Computed values

When a freestanding sheet of WS₂ (both in-plane lattice constants changed by +1.5%) is calculated with rVV10, the strain-induced change in total energy is 6.752 meV/atom and the average in-plane stress σ_2D (+ tensile, − compressive) is 2.403 N/m.